crystal  symmetry  system  theory  remark  result
CaLaPt4  F-43m  Ni substituting for Pt, 1 in 16  OFR2  doubtful: it includes the strain energy of another functional's geometry  substitutional energy 0.9 eV
AlAsGa3N3  Pm, no. 6  -  PET-OMAD-S (machine-learned potential)  -  elastic Debye temperature θ_D 488.4 K
barium orthothiosilicate (Ba2SiS4)  P2_1/m, no. 11  -  r2SCANh  -  calculated largest energy gap near the Fermi level 4.180 eV; calculated occupied-unoccupied gap 4.180 eV
Mo2TaW5  Pbam, no. 55  neutral missing W atom (site 3 of 3), 32-atom supercell, referenced to the pure elements  TM  doubtful: it includes the strain energy of another functional's geometry  formation energy 4.1 eV
Y2TeSe  P63/mmc  neutral Y interstitial, 32-atom cell, from the pure elements  PET-OMAD-S (machine-learned potential)  -  formation energy 3.7 eV
Ti2Co2Pd  P4/mbm  -  PET-OMat-S (machine-learned potential)  -  Voigt–Reuss–Hill shear modulus 59.05 GPa; VRH-averaged elastic modulus E 158.7 GPa; elastic stiffness coefficient c11 244.8 GPa; elastic stiffness coefficient c12 156.0 GPa; elastic stiffness coefficient c13 116.7 GPa; elastic stiffness coefficient c33 253.5 GPa
AgSe4Zr2  I4_1/amd, no. 141  Au-on-Ag substitution, substituted fraction x = 1/4  HSE06  -  DOS near E_F (about ±0.4 eV) 0.374 states/eV per atom
Ir12NiRu3  Immm  -  N12  -  DOS near E_F (about ±0.4 eV) 1.054 states/eV per atom